Calculations on a neutral native Cu interstitial in copper (Cu) (space group #139) (27-atom simulation cell, -0.8% equibiaxial strain parallel to (001)) with DFT-LDA (remark: doubtful) yield a density of electronic states g(E) within roughly 0.4 eV on either side of the Fermi level of 0.271 states/eV per atom.
With DFT (PBE), we obtain for Sn substituting for As (4-fold site) in InGaNAs (space group P3m1) (1 in 8) a density of electronic states g(E) within roughly 0.4 eV on either side of the Fermi level of 0.137 states/eV per atom.
Calculations on ThCr2Si2-type KNi2Se2 with SCAN yield a density of electronic states g(E) within roughly 0.4 eV on either side of the Fermi level of 1.080 states/eV per atom.
With r²SCAN+D3(BJ), we obtain for substitutional Cl on the S site (next to 2 Ta and 1 W) in TaW2MoS8 (space group #25) (1 out of 16) a density of electronic states g(E) within roughly 0.4 eV on either side of the Fermi level of 0.124 states/eV per atom.